DFT results

Q: What does r2SCAN+rVV10 with independent particles and HSE06's gap, at 589 nm give for monoclinic TeBr2Cl2 in P2/c?
A: The double refraction at 589 nm (if that is longer than the direct-gap wavelength) is 0.406 and the real part of the refractive index at 589 nm (provided the direct gap exceeds the photon energy) is 2.49.

Task: estimate the r2SCAN+rVV10 with independent particles and HSE06's gap, at 589 nm result for monoclinic NbS2Cl2 in C2/m.
Answer: double refraction at 589 nm (if that is longer than the direct-gap wavelength) 0.331 and real part of the refractive index at 589 nm (provided the direct gap exceeds the photon energy) 2.58

Task: estimate the r2SCAN with independent particles and HSE06's gap, at 589 nm result for cubic NaSrHfSbO6 in F-43m.
Answer: double refraction at 589 nm (if that is longer than the direct-gap wavelength) 0.000 and real part of the refractive index at 589 nm (provided the direct gap exceeds the photon energy) 1.90

Task: estimate the r2SCAN with independent particles and HSE06's gap, at 589 nm result for monoclinic Ba2Cu2HgO4 in C2/m.
Answer: double refraction at 589 nm (if that is longer than the direct-gap wavelength) 0.115 and real part of the refractive index at 589 nm (provided the direct gap exceeds the photon energy) 2.17